DFT results

[r2SCAN ΔSCF on r2SCAN+rVV10 geometries] α-cristobalite SiO2(101) with 4.9 single silanols per nm², C atom (in a molecule with no bond to the surface; bonded to 2 H, C and S) of intact adsorbed HexSH, coverage 0.61 per nm² (remark: its lab check passed, but had no case like this): C 1s core-electron binding energy (CEBE) from the adsorbate-free substrate's vacuum level on a scale anchored to one measured line = 290.82 eV